Computed values

* Ta2N (space group P-3m1), randomly placed W atoms on Ta sites, 12.1 per 100 lattice sites, or 18% of the Ta sites: DFT-PBEsol volume change from the perfect crystal with as many sites (uncertain by 0.5 points or more) -1.7 %